Simulation summary

| Crystal | Space group | Method | d_min(Sc–first shell) [angstrom] | Longest center-to-vertex distance in the Sc coordination polyhedron [angstrom] |
|---|---|---|---|---|
| Ga2Sc3N5 | C2/m | DFT-r2SCAN | 2.166 | 2.268 |
| YSc2AlN4 | C2/m | DFT-r2SCAN | 2.178 | 2.382 |
| ScAg3As2O8 | C2/m | DFT-HSE06 | 2.099 | 2.125 |